First-principles data

HSE06 hybrid DFT run on beta-CSi, B_{C}-B_{C}, 3C polytype, charge +1, spin 1/2, about Cs symmetry, nucleus: Si with 2 C at 1.83 to 1.84 Å and 2 B at 1.98 Å, 1.98 Å from the atom with the most spin (remark: probably depends on the cell's size; the isotropic part lacks core polarization) finished: isotropic hyperfine constant a(²⁹Si) = 13.2 MHz, anisotropic ²⁹Si hyperfine constant b (A∥ = a + 2b) = 3.86 MHz
r²SCAN on HSE06 geometries run on diamond cubic Si (Fd-3m), Au on Si's site next to interstitial vanadium (V, which isn't a vacancy), charge 0, spin 1, about C3v symmetry, nucleus: Si with 4 Si at 2.35 to 2.36 Å, 8.22 Å from the atom with the most spin, mean of 3 alike (remark: the isotropic part lacks core polarization) finished: isotropic hyperfine constant a(²⁹Si) = 6.14 MHz, anisotropic ²⁹Si hyperfine constant b (A∥ = a + 2b) = 1.17 MHz